Mn3Rh, thin film exposing the (111) face, ≈8 Å thick, Mn → Ir substitution at the outermost Mn sites by rVV10 (remark: doubtful) -> density of states within about 0.2 eV of the Fermi level 1.230 states/eV per atom
(110)-oriented TiRh8 surface (I4/mmm), 11.4 Å thick by N12 -> density of states within about 0.2 eV of the Fermi level 1.464 states/eV per atom
ordered W0.5Mo0.5, thin film exposing the (111) face, ca. 7 Å thick by GGA-PBEsol -> density of states within about 0.2 eV of the Fermi level 0.851 states/eV per atom
Sc2ZrO (Cmmm) by GGA-PBEsol -> density of states within about 0.2 eV of the Fermi level 0.946 states/eV per atom, mean Fermi velocity 2.881 10⁵ m/s, shear modulus (Hill average) 50.98 GPa, Young's modulus (Hill average) 131.2 GPa, Poisson's ratio (Hill average) 0.287, longitudinal speed of sound in a polycrystal 5.952 km/s
(100)-oriented Ti2NiAs surface (P21/m), 9.3 Å thick by r²SCAN -> density of states within about 0.2 eV of the Fermi level 0.869 states/eV per atom
(110)-oriented FeIr2Rh surface (Pmm2), 6.5 Å thick by HSE (remark: not the ground state) -> density of states within about 0.2 eV of the Fermi level 0.588 states/eV per atom, spin polarisation near the Fermi level -4.73 %, largest spin moment on one atom 3.609 μB
(110)-oriented CrTi2Te4 surface (C2/m), 3.6 Å thick by GGA-PBEsol -> density of states within about 0.2 eV of the Fermi level 0.938 states/eV per atom, spin polarisation near the Fermi level 95.36 %, largest spin moment on one atom 3.835 μB
Nb2Cu, thin film exposing the (101) face, ≈8 Å thick, Cu → Li substitution at the outermost Cu sites by GGA-PBEsol -> density of states within about 0.2 eV of the Fermi level 0.971 states/eV per atom
TlFeSe2 (C2/m), (100) surface, 5.1 Å film by GGA-PBEsol -> density of states within about 0.2 eV of the Fermi level 0.680 states/eV per atom, spin polarisation near the Fermi level -22.22 %, largest spin moment on one atom 0.588 μB
Sc2SiSe (R-3m), (11-20) surface, 7.6 Å film by HSE -> density of states within about 0.2 eV of the Fermi level 0.139 states/eV per atom
LaNbPO (P4/nmm) by HSE -> density of states within about 0.2 eV of the Fermi level 0.339 states/eV per atom
CoNi2Ga6 (P-3m1), (10-10) surface, 13.8 Å film by r²SCAN -> density of states within about 0.2 eV of the Fermi level 0.521 states/eV per atom
(001)-oriented Ti5MnPt6 surface (Immm), 5.9 Å thick by GGA-PBEsol (remark: doubtful) -> density of states within about 0.2 eV of the Fermi level 1.042 states/eV per atom, spin polarisation near the Fermi level -6.22 %, largest spin moment on one atom 2.416 μB
Ag2TcI6 (R-3), two-dimensional structure, number of layers: 2 by DFT-LDA (remark: doubtful: the average over energy may be far from the value at the Fermi level itself, and can even change the other way) -> density of states within about 0.2 eV of the Fermi level 1.006 states/eV per atom
(100)-oriented ordered In0.25Ga0.75 surface (I4/mmm), 10.2 Å thick by HSE (remark: doubtful) -> density of states within about 0.2 eV of the Fermi level 0.348 states/eV per atom
PtAuBi2 (R-3m) by HLE17 -> density of states within about 0.2 eV of the Fermi level 0.441 states/eV per atom, mean Fermi velocity 8.915 10⁵ m/s